crystal & case & method & remark & electron-impact TICS at 50 eV [Å²] & electron-impact TICS at 70 eV [Å²] & electron-impact TICS at 100 eV [Å²] & electron-impact TICS at 200 eV [Å²] & electron-impact TICS at 500 eV [Å²] & electron-impact TICS at 1000 eV [Å²] \\
\hline
gaseous GeI & name: iodogermylidyne radical & binary-encounter-Bethe (BEB) theory on Hartree-Fock orbitals with an ωB97M-V threshold & not checked against measurements & 9.80 & 9.38 & 8.39 & 5.91 & 3.17 & 1.85 \\
gaseous SiH2(iPr) & name: dihydrido(isopropyl)silicon & binary-encounter-Bethe (BEB) theory on Hartree-Fock orbitals with an ωB97M-V threshold & not checked against measurements & 11.9 & 12.3 & 11.7 & 9.03 & 5.16 & 3.10 \\
gaseous GaMe(NH2) & name: amido(methyl)gallium & binary-encounter-Bethe (BEB) theory on Hartree-Fock orbitals with an ωB97M-V threshold & not checked against measurements & 8.37 & 8.80 & 8.56 & 6.90 & 4.23 & 2.65 \\
gaseous Ga(NMe2)2 & name: bis(dimethylamido)gallium & binary-encounter-Bethe (BEB) theory on Hartree-Fock orbitals with an ωB97M-V threshold & not checked against measurements & 17.3 & 18.4 & 18.1 & 14.6 & 8.77 & 5.41 \\
gaseous GaCl2(NMe3) & name: dichloro(trimethylamine)gallium & binary-encounter-Bethe (BEB) theory on Hartree-Fock orbitals with an ωB97M-V threshold & not checked against measurements & 17.9 & 19.0 & 18.5 & 14.8 & 8.81 & 5.41 \\
gaseous Ni(C2H4)(CO)2 & name: dicarbonyl(ethylene)nickel & binary-encounter-Bethe (BEB) theory on Hartree-Fock orbitals with an ωB97M-V threshold & not checked against measurements; its ionization threshold is unsure; Hartree-Fock's electronic state may differ from DFT's & 10.9 & 12.4 & 12.8 & 11.4 & 7.43 & 4.73 \\
gaseous Al(OH2) & name: aquaaluminium & binary-encounter-Bethe (BEB) theory on Hartree-Fock orbitals with an ωB97M-V threshold & not checked against measurements; a structure keeps a stray imaginary mode & 8.40 & 7.83 & 6.94 & 4.93 & 2.71 & 1.60 \\
gaseous iPr & name: isopropyl radical & binary-encounter-Bethe (BEB) theory on Hartree-Fock orbitals with an ωB97M-V threshold & not checked against measurements & 7.89 & 8.37 & 8.12 & 6.40 & 3.72 & 2.25 \\
gaseous TaHCl3 & name: trichlorohydridotantalum & binary-encounter-Bethe (BEB) theory on Hartree-Fock orbitals with an ωB97M-V threshold & not checked against measurements; Hartree-Fock's electronic state may differ from DFT's & 12.8 & 13.5 & 13.0 & 10.1 & 5.87 & 3.53 \\
gaseous WF(NH2) & name: amidofluorotungsten & binary-encounter-Bethe (BEB) theory on Hartree-Fock orbitals with an ωB97M-V threshold & not checked against measurements; Hartree-Fock's electronic state may differ from DFT's; a ground state's spin is unsure & 7.88 & 8.35 & 8.23 & 6.75 & 4.11 & 2.53 \\
gaseous SiMe2(OH) & name: hydroxodimethylsilicon & binary-encounter-Bethe (BEB) theory on Hartree-Fock orbitals with an ωB97M-V threshold & not checked against measurements & 10.2 & 10.8 & 10.5 & 8.28 & 4.84 & 2.93 \\
gaseous Mn(OAc) & name: (acetato)manganese & binary-encounter-Bethe (BEB) theory on Hartree-Fock orbitals with an ωB97M-V threshold & not checked against measurements; Hartree-Fock's electronic state may differ from DFT's & 9.08 & 9.89 & 9.97 & 8.49 & 5.34 & 3.35 \\
gaseous AlH(OSiMe3) & name: hydrido(trimethylsiloxo)aluminium & binary-encounter-Bethe (BEB) theory on Hartree-Fock orbitals with an ωB97M-V threshold & not checked against measurements & 15.7 & 16.4 & 15.8 & 12.3 & 7.12 & 4.29 \\
gaseous La(tBu)Cl2 & name: (tert-butyl)dichlorolanthanum & binary-encounter-Bethe (BEB) theory on Hartree-Fock orbitals with an ωB97M-V threshold & not checked against measurements; Hartree-Fock's electronic state may differ from DFT's & 21.2 & 22.2 & 21.4 & 16.6 & 9.59 & 5.77 \\
gaseous TaMe3 & name: trimethyltantalum & binary-encounter-Bethe (BEB) theory on Hartree-Fock orbitals with an ωB97M-V threshold & not checked against measurements; Hartree-Fock's electronic state may differ from DFT's; a ground state's spin is unsure; spin-contaminated & 15.0 & 15.4 & 14.7 & 11.3 & 6.50 & 3.91 \\
gaseous Cr(PF3)3 & name: tris(trifluorophosphine)chromium & binary-encounter-Bethe (BEB) theory on Hartree-Fock orbitals with an ωB97M-V threshold & not checked against measurements; Hartree-Fock's electronic state may differ from DFT's; a ground state's spin is unsure & 14.2 & 16.8 & 18.0 & 16.6 & 11.0 & 7.03 \\
gaseous Au(NH3) & name: amminegold & binary-encounter-Bethe (BEB) theory on Hartree-Fock orbitals with an ωB97M-V threshold & not checked against measurements; Hartree-Fock's electronic state may differ from DFT's & 9.58 & 9.96 & 9.69 & 7.83 & 4.71 & 2.89 \\
gaseous SiH2(iBu) & name: dihydrido(isobutyl)silicon & binary-encounter-Bethe (BEB) theory on Hartree-Fock orbitals with an ωB97M-V threshold & not checked against measurements & 14.2 & 14.8 & 14.2 & 11.0 & 6.29 & 3.78 \\
gaseous RhCp(SMe2) & name: (cyclopentadienyl)(dimethyl sulfide)rhodium & binary-encounter-Bethe (BEB) theory on Hartree-Fock orbitals with an ωB97M-V threshold & not checked against measurements; Hartree-Fock's electronic state may differ from DFT's; a ground state's spin is unsure & 25.5 & 26.7 & 25.9 & 20.6 & 12.1 & 7.32 \\
gaseous Mo(C6H6)(CO) & name: (benzene)(carbonyl)molybdenum & binary-encounter-Bethe (BEB) theory on Hartree-Fock orbitals with an ωB97M-V threshold & not checked against measurements; Hartree-Fock's electronic state may differ from DFT's & 21.5 & 22.5 & 21.9 & 17.3 & 10.2 & 6.20 \\
gaseous ZrH2Cl & name: chlorodihydridozirconium & binary-encounter-Bethe (BEB) theory on Hartree-Fock orbitals with an ωB97M-V threshold & not checked against measurements; Hartree-Fock's electronic state may differ from DFT's; a structure keeps a stray imaginary mode & 8.68 & 8.85 & 8.37 & 6.40 & 3.66 & 2.19 \\
gaseous Ni(C2H4)(CO)3 & name: tricarbonyl(ethylene)nickel & binary-encounter-Bethe (BEB) theory on Hartree-Fock orbitals with an ωB97M-V threshold & not checked against measurements; its ionization threshold is unsure; Hartree-Fock's electronic state may differ from DFT's & 12.7 & 14.6 & 15.2 & 13.6 & 8.88 & 5.65 \\
gaseous ZnCl(NEt2) & name: chloro(diethylamido)zinc & binary-encounter-Bethe (BEB) theory on Hartree-Fock orbitals with an ωB97M-V threshold & not checked against measurements & 17.0 & 18.2 & 17.9 & 14.6 & 8.86 & 5.49 \\
gaseous InH2(NEt2) & name: (diethylamido)dihydridoindium & binary-encounter-Bethe (BEB) theory on Hartree-Fock orbitals with an ωB97M-V threshold & not checked against measurements & 16.8 & 17.9 & 17.5 & 14.0 & 8.38 & 5.13 \\
gaseous MoCp(CO)(NO) & name: carbonyl(cyclopentadienyl)(nitrosyl)molybdenum & binary-encounter-Bethe (BEB) theory on Hartree-Fock orbitals with an ωB97M-V threshold & not checked against measurements; its ionization threshold is unsure; Hartree-Fock's electronic state may differ from DFT's & 19.6 & 21.1 & 20.9 & 17.0 & 10.2 & 6.26 \\
gaseous BaCl & name: barium monochloride & binary-encounter-Bethe (BEB) theory on Hartree-Fock orbitals with an ωB97M-V threshold & not checked against measurements; too low, as an outer core shell is left out & 9.87 & 9.12 & 7.98 & 5.52 & 2.93 & 1.71 \\
gaseous TiCl(NH3) & name: amminechlorotitanium & binary-encounter-Bethe (BEB) theory on Hartree-Fock orbitals with an ωB97M-V threshold & not checked against measurements; Hartree-Fock's electronic state may differ from DFT's; a ground state's spin is unsure & 10.7 & 11.0 & 10.5 & 8.22 & 4.81 & 2.91 \\
gaseous Ru(CO)(PH3) & name: carbonyl(phosphine)ruthenium & binary-encounter-Bethe (BEB) theory on Hartree-Fock orbitals with an ωB97M-V threshold & not checked against measurements; Hartree-Fock's electronic state may differ from DFT's; a ground state's spin is unsure & 13.3 & 13.9 & 13.5 & 10.8 & 6.40 & 3.90 \\
gaseous Ta(O)H & name: hydridooxotantalum & binary-encounter-Bethe (BEB) theory on Hartree-Fock orbitals with an ωB97M-V threshold & not checked against measurements; Hartree-Fock's electronic state may differ from DFT's; a ground state's spin is unsure & 6.67 & 6.91 & 6.67 & 5.32 & 3.16 & 1.93 \\
gaseous Nb(O)Me & name: methyloxoniobium & binary-encounter-Bethe (BEB) theory on Hartree-Fock orbitals with an ωB97M-V threshold & not checked against measurements; Hartree-Fock's electronic state may differ from DFT's & 9.06 & 9.50 & 9.25 & 7.41 & 4.40 & 2.68 \\
gaseous CoCp(OH2) & name: aqua(cyclopentadienyl)cobalt & binary-encounter-Bethe (BEB) theory on Hartree-Fock orbitals with an ωB97M-V threshold & not checked against measurements; Hartree-Fock's electronic state may differ from DFT's & 16.0 & 17.2 & 17.2 & 14.4 & 8.95 & 5.58 \\
gaseous HfCpF2 & name: (cyclopentadienyl)difluorohafnium & binary-encounter-Bethe (BEB) theory on Hartree-Fock orbitals with an ωB97M-V threshold & not checked against measurements; Hartree-Fock's electronic state may differ from DFT's & 14.3 & 15.6 & 15.6 & 12.9 & 7.85 & 4.84 \\